## CaZnGaSiP in P3m1
r2SCAN meta-GGA results
density ρ: 3.89 g/cm3
cohesive energy E$_{c}$: 3.43 eV per atom

## Cr3Pt in Pm-3n
BEEF-vdW results
magnetic moment per atom: 0.0 μB/atom

## Li2ZnIn2 in R-3m
r2SCAN meta-GGA results
volume per atom: 19 Å³/atom

## VOBr in Pmmn
r2SCAN+rVV10 results
CBM effective mass: 3.76 m₀

## CsNaSe in P4/nmm, no. 129
r2SCAN+rVV10 results
calculated E$_{gap}$: 2.7 eV

## ThB$_{2}$ in P6/mmm, no. 191
r2SCAN meta-GGA results
density ρ: 10.32 g/cm3
energy relative to the most stable decomposition products: 60 meV/atom
cohesive energy E$_{c}$: 6.59 eV per atom
D(E$_{F}$): 0.24 per eV per atom

## CeThN$_{2}$Te in I4mm, no. 107, temperature: 300
Boltzmann equation in PET-OMat, on a structure that the potential relaxed and DFT didn't results
relative coherence contribution to the lattice thermal conductivity at 300 K (BTE, machine-learned potential): 1 %
Γ$_{4ph}$/Γ$_{total}$ of heat-carrying modes (300 K, BTE, ML potential): 9 %
Λ$_{50}$ at 300 K (phonon BTE, MLIP): 25.4 nm

## Sr3(CN2)F4 in Cmmm
r2SCAN meta-GGA results
ΔE$_{f}$: -2.9 eV per atom